According to ωB97M-V//PBE0-D3(BJ), the gas-phase reaction InCl3 + H2S → InCl2(SH) + HCl (remark: not checked against measurements) has a molar enthalpy of reaction, Δ_rH_m, at 298 K of 16.6 kJ/mol, a Gibbs energy change on reaction at 298 K and 1 bar of 15 kJ/mol, a Gibbs energy change on reaction at 500 K and 1 bar of 14 kJ/mol and a Gibbs energy change on reaction at 700 K and 1 bar of 12 kJ/mol.